{"compound": "dried amorphous SiO2, with strained, exposed Si and 1.4 free OH per nm²", "system": "surface O atom (bonded to 2 Si, and to Al of the adsorbate; 0.8 Å below the adsorbate-free surface's top heavy atom) beside reacted AlCl3 (split into AlCl2 (on O) and Cl (on Si)), coverage 0.69 per nm²", "method": "PBEsol ΔSCF on r2SCAN+rVV10 geometries", "remark": "its lab check passed, but had no case like this; one small patch, and a learned potential made the glass; the surface is metastable, as it has a lower form; other products may be lower", "core-level O 1s binding energy (from the vacuum level of the adsorbate-free surface, calibrated to one measured line) [eV]": 539.15, "core-level O 1s binding-energy shift (relative to the substrate's own line) [eV]": 0.97}